Calculated properties

titanium vanadium cobalt nitride TiVCo6N2 [Fm-3m] by PBE (remark: doubtful: it includes the strain energy of another functional's geometry) => formation energy -0.03 eV per atom
hafnium cobalt nickel silicide HfCoNiSi2 [I-4m2], (100) face, 7.5 Å film by PBE => surface energy 2.30 J/m²
GeSb2SeTe3 [R3m], freestanding sheet, 1 layer by HSEsol => calculated band gap 0.41 eV
intermetallic Lu2Pd2In [P4/mbm], (100) face, 11.4 Å film by PBEsol => work function 3.42 eV
ZrSnS3Se [P3m1], point defect Se_Sn⁰, 24-atom cell, from the pure elements by PBE+D3(BJ) => formation energy 1.77 eV
RuAl2B6 [R-3m], neutral B-on-Al antisite, 36-atom cell by PBEsol => density of states within about 0.4 eV of the Fermi level 0.217 states/eV per atom
NbMo2ReS8 [Pm], sheet, 1 layer by rev-vdW-DF2 => electron affinity 4.49 eV
anti-NiAs-type NbN, point defect Ta_Nb, 1 in 18 by PBE => lattice constant a 2.982 Å, lattice constant c 5.564 Å, mean distance from the doped site to its 6 nearest neighbours 2.201 Å, change in volume per atom 0.028 %